Computed values

crystal  symmetry  case  theory  remark  result
N<sub>2</sub>O adsorbed on freestanding monolayer h-BN  -  molecular adsorption, coverage 0.74 nm⁻²  ωB97M-V//r2SCAN+rVV10  not checked against measurements  adsorption energy, negative when adsorption is favourable -0.19 eV
isolated Ni⁰–Os⁰ atom pair  -  different orbitals for different spins, lowest state found  scalar-relativistic CCSD(T)  unlike r2SCAN's  2M_S at R = 1.5 Å 2
Ge in place of one Ni atom 0.2 Å below the Al/Ni-terminated NiAl(110) surface  -  Ge relaxes off the site  rev-vdW-DF2  -  Δz of Ge from the topmost clean-surface atoms (positive outward) 0.63 angstrom; distance of Ge from the ideal lattice position 0.82 angstrom; Ge–Al NN distance 2.65 angstrom; Ge–Ni NN distance 2.94 angstrom; Bader net atomic charge Q(Ge) -0.95 e; max. host atom displacement 0.12 angstrom
amorphous SiO<sub>2</sub> with 4.1×10¹⁴ OH/cm²  -  reaction [C4H12NSi]* + Ru(chd)(CO)3 → [C4H12NSi]Ru(chd)(CO)2* + CO (Ru(chd)(CO)3 = tricarbonyl(1,3-cyclohexadiene)ruthenium) at a full inhibitor layer of bis(dimethylamino)dimethylsilane (bound by SiMe2(NMe2)2 + H* → SiC4H12N* + C2H7N; 2.1 per nm²), 1.45 nm² periodic slab model  ωB97M-V//r2SCAN+rVV10  not checked against measurements; one patch of a glass that a learned potential made; the slab has a lower form  final-state energy with products adsorbed, relative to reactants at infinite separation 0.39 eV
4H-SiC  P6<sub>3</sub>mc  titanium on the silicon site neighboring a vacant carbon site, hk pair with h on the C sublattice and k on the Si sublattice, net magnetic moment 1 μB when the charge is -1 and 0 μB when it is -2  r2SCAN  from an extrapolated curve; such barriers missed their lab check, and real ones can be far lower  classical thermal barrier for hole capture from the 1D configuration-coordinate model, starting charge state -2 1.91 eV
amorphous Si4O5N2  -  one Xe atom  rev-vdW-DF2 on r2SCAN+rVV10 geometries  not checked against measurements; a learned potential made the glass  median percolation barrier for permeation through 5 glass cells, each measured from the free gas 4.33 eV; median diffusion barrier over 5 cells (highest point on the lowest-barrier path through the glass, relative to the lowest-energy site) 4.44 eV
Si<sub>3</sub>N<sub>4</sub>/Al<sub>0.25</sub>Ga<sub>0.75</sub>N (polar faces)  -  mean line of the regular Al atoms inside the Al0.25Ga0.75N in a stack  PBEsol on HSE06 geometries  one small model of the interface; the frozen core made Al's shifts 12% off in test molecules  atom-to-atom standard deviation σ of the Al 2p chemical shift (initial state) 0.06 eV
vitreous Al<sub>2</sub>O<sub>3</sub>  -  reaction Al-O + CH3OH → Al-OCH3 + H-O of one molecule with one Al-O bond, one representative scissile bond (1.81 Å), attacked Al centre bound to 4 O, leaving-group O bound to 4 Al at 105°, 106° and 109° to the scissile bond  rev-vdW-DF2 on r2SCAN+rVV10 geometries  barely checked against measurements; a learned potential made the glass; other bonds change too; probably about 0.2 eV too low, to judge by coupled cluster on molecules; the search is unsure in glasses with a metal; includes the molecule's move from another atom, where it may react more easily; a higher saddle may lie on the way  energy barrier relative to the most stable pre-reaction complex at the bond 1.27 eV
bare Si0.5Ge0.5(100), with buckled dimers (p(2×2))  -  SiH2Cl2 adsorbed, 1.22 nm² cell, gas at 10 Pa  transition-state theory on rev-vdW-DF2//r2SCAN+rVV10  not checked against measurements; a lower, reacted state exists; one random arrangement of the alloy  log10 θ<sub>mol</sub>,eq (fractional, non-reactive) at 250 °C -8.4
gas-phase reaction Mg(NMe2)2 → MgH(NMe2) + MeN=CH2  -  -  transition-state theory on CCSD(T)//PBE0-D3(BJ)  not checked against measurements; the saddle lies below the separated products  log10 k∞ (s⁻¹) at 200 °C -0.3; log10 k∞ (s⁻¹) at 300 °C 2.2; log10 k∞ (s⁻¹) at 400 °C 3.9
the reaction NiCl2* + SiCl3* → NiCl* + SiCl4* on Ni/Si-terminated NiSi(111)  -  -  RPBE//rev-vdW-DF2  this method puts whole depositions too far uphill  Δ<sub>r</sub>E for separately adsorbed species 0.41 eV
reaction MoCp(CO)2* → MoCp(CO)* + CO* on Mo(321)  -  -  harmonic transition-state theory on RPBE//rev-vdW-DF2  the saddle has no imaginary mode on a rigid slab  log10(k<sub>f</sub>/s⁻¹) at 200 °C 10.6; log10(k<sub>f</sub>/s⁻¹) at 300 °C 11.0; log10(k<sub>f</sub>/s⁻¹) at 400 °C 11.2; log10 of the site-normalized backward rate constant in s⁻¹ at unit coverages, 300 °C 6.1
wurtzite Al<sub>0.75</sub>Sc<sub>0.25</sub>N with 12.5% Y on the cation sublattice  -  zero external stress, random alloy modelled by one Al<sub>30</sub>Sc<sub>12</sub>Y<sub>6</sub>N<sub>48</sub> SQS  PBEsol  -  static dielectric tensor component ε<sub>11</sub> = ε<sub>22</sub> at constant strain (3 ∥ c) 10.56; static dielectric constant parallel to c at constant strain, ε<sub>∥</sub>^S 15.28
bare TiN(100)  -  reaction [C2H6N]* + Mo(C6H6)2 → [C2H6N]Mo(C6H6)* + C6H6 at a full inhibitor layer of bis(dimethylamino)dimethylsilane (bound by SiMe2(NMe2)2 → SiC4H12N* + C2H6N*; 1.1 per nm²), 1.78 nm² cell  r2SCAN+rVV10  not checked against measurements; a structure isn't fully relaxed; from a constrained structure, not a true saddle; the true top may be higher  transition-state level, with the zero of energy at the separated reactants 1.38 eV
low-density a-InGaZnO<sub>4</sub> (ρ = 5.24 g/cm³)  -  O atom (bonded to 2 Ga and 1 Zn; 3.05 Å from the defect) at an O vacancy holding one H (charge +1; as H on metal; the missing O was bonded to 2 In and 2 Zn; nearest metals Zn at 1.7 Å, In at 2.3 Å, Zn at 2.4 Å, In at 2.8 Å and Zn at 4.3 Å)  HSE06 on r2SCAN geometries  such values missed their lab check; a learned potential made the glass; includes a lasting rearrangement of the glass  ¹⁷O QCC (C_Q) 3.97 MHz
a free-standing (001) film of 6 cation layers cut from tetragonal (P42/nmc) Hf0.5Zr0.5O2  -  indexed on a 3.6 × 3.6 × 5.2 Å cell, Hf and Zr in alternate planes, with 2 H2O taken up on each face per 26 Å² cell  r2SCAN+rVV10  not checked against measurements; it may have no barrier to the lower form; only metastable  magnitude of the cation off-centring relative to the anions, parallel to the surface, at the centre of the film 0.137 angstrom; magnitude of the out-of-plane cation–anion polar displacement at the film center 0.000 angstrom